DFT results

## Ru(0001)-(2×2) with 0.25 ML of O in hcp sites, C atom (bonded to H, C and S, and to O of the surface) of intact adsorbed thiophene, coverage 0.99 per nm²
RPBE ΔSCF on r2SCAN+rVV10 geometries results
remark: its lab check passed, but had no case like this; partly dissociated, with a bond stretched by over 18%; a bond of the surface opens
C 1s core-level binding energy (CLBE, Fermi-level reference, aligned to one measured peak): 285.63 eV

## bare CoSi2(111), ending in a Si-Co-Si trilayer, C atom (bonded to 2 H and O, and to Si of the surface) of intact adsorbed HCHO, coverage 0.91 per nm²
r2SCAN ΔSCF on r2SCAN+rVV10 geometries results
remark: its lab check passed, but had no case like this
C 1s core-level binding energy (CLBE, Fermi-level reference, aligned to one measured peak): 284.99 eV

## (101)-oriented α-cristobalite SiO2 with a single-silanol surface concentration of 4.9 × 10¹⁴ cm⁻², C atom (in C8H12HfNO2; bonded to 3 H and N; one of 2 alike) of the adsorbed product of the step O-Hf(C5H5)(NMe2)2* + HCOOH → O-Hf(C5H5)(NMe2)(O2CH)* + HNMe2 (earlier: HfCp(NMe2)3 binds at O-H and loses NMe2 as HNMe2), coverage 0.61 per nm²
HSE06 ΔSCF on r2SCAN+rVV10 geometries results
remark: its lab check passed, but had no case like this; the product may have lower forms
C 1s XPS peak position on a binding-energy scale zeroed at the adsorbate-free surface's vacuum level and calibrated with one measured line: 290.89 eV

## a-Al2O3 (7.2 F/nm²), C atom (bonded to 3 H and Si; one of 3 alike) of intact adsorbed SiMe3Cl, coverage 0.90 per nm²
r2SCAN ΔSCF on r2SCAN+rVV10 geometries results
remark: its lab check passed, but had no case like this; one small patch, and a learned potential made the glass; the surface is metastable, as it has a lower form
C 1s XPS peak position on a binding-energy scale zeroed at the adsorbate-free surface's vacuum level and calibrated with one measured line: 290.31 eV

## ZrO2(-111) (monoclinic, clean surface), C atom (bonded to O and 2 C) of intact adsorbed acetylacetone (enol), coverage 0.75 per nm²
PBEsol ΔSCF on r2SCAN+rVV10 geometries results
remark: its lab check passed, but had no case like this; at best metastable, as a reacted form is lower
C 1s XPS peak position on a binding-energy scale zeroed at the adsorbate-free surface's vacuum level and calibrated with one measured line: 291.13 eV

## bare Si(100) in the p(2×2) buckled-dimer reconstruction, C atom (bonded to 3 H and C; one of 4 alike) of intact adsorbed Si(OEt)4, coverage 0.85 per nm²
r2SCAN ΔSCF on r2SCAN+rVV10 geometries results
remark: its lab check passed, but had no case like this; at best metastable, as a reacted form is lower
C 1s XPS peak position on a binding-energy scale zeroed at the adsorbate-free surface's vacuum level and calibrated with one measured line: 290.19 eV

## bare Ge(100) in the p(2×2) buckled-dimer reconstruction, C atom (in C9H24HfN3; bonded to 3 H and C; C-C 1.52 Å) of the adsorbed product of the step Hf(NEtMe)4 → Hf(NEtMe)3* + NEtMe*, coverage 0.78 per nm²
HSE06 ΔSCF on r2SCAN+rVV10 geometries results
remark: its lab check passed, but had no case like this; the product may have lower forms
C 1s XPS peak position on a binding-energy scale zeroed at the adsorbate-free surface's vacuum level and calibrated with one measured line: 290.44 eV

## clean C54-TiSi2(001), C atom (bonded to 3 H and C; one of 2 alike) of intact adsorbed ZnEt2, coverage 0.64 per nm²
PBEsol ΔSCF on r2SCAN+rVV10 geometries results
remark: its lab check passed, but had no case like this; the thin slab distorts; the surface is metastable, as it has a lower form
C 1s core-level binding energy (CLBE, Fermi-level reference, aligned to one measured peak): 284.93 eV

## bare RuAl(110), C atom (in C8H12Pt; bonded to H, 2 C and Pt) of reacted Pt(MeCp)Me3 (split into C8H12Pt (on Al and Ru), CH3 (on Al and Ru) and H (on Ru)), coverage 1.00 per nm²
r2SCAN ΔSCF on r2SCAN+rVV10 geometries results
remark: its lab check passed, but had no case like this; other products may be lower
C 1s core-level binding energy (CLBE, Fermi-level reference, aligned to one measured peak): 283.95 eV

## hydroxylated monoclinic HfO2(-111), with 2.3 terminal OH and 2.3 bridging OH per nm², C atom (in C6H15HfN2; bonded to 3 H and C; C-C 1.53 Å) of the adsorbed product of the step O-Hf(NEtMe)3* → O-Hf(NEtMe)(NMeCHMe)* + HNEtMe (earlier: Hf(NEtMe)4 binds at O-H and loses NEtMe as HNEtMe), coverage 0.76 per nm²
PBEsol ΔSCF on r2SCAN+rVV10 geometries results
remark: its lab check passed, but had no case like this; the product may have lower forms
C 1s XPS peak position on a binding-energy scale zeroed at the adsorbate-free surface's vacuum level and calibrated with one measured line: 290.38 eV

## Mo(110), with half a layer of O in threefold hollows (2×1), C atom (bonded to O and Ru, and to 2 Mo of the surface) of intact adsorbed tricarbonyl(1,3-cyclohexadiene)ruthenium, coverage 0.89 per nm²
r2SCAN ΔSCF on r2SCAN+rVV10 geometries results
remark: its lab check passed, but had no case like this; at best metastable, as a reacted form is lower
C 1s core-level binding energy (CLBE, Fermi-level reference, aligned to one measured peak): 285.34 eV

## uncovered (111) face of copper, C atom (bonded to F, and to 3 Cu of the surface) of intact adsorbed CF, coverage 1.14 per nm²
r2SCAN ΔSCF on r2SCAN+rVV10 geometries results
remark: its lab check passed, but had no case like this
C 1s core-level binding energy (CLBE, Fermi-level reference, aligned to one measured peak): 284.58 eV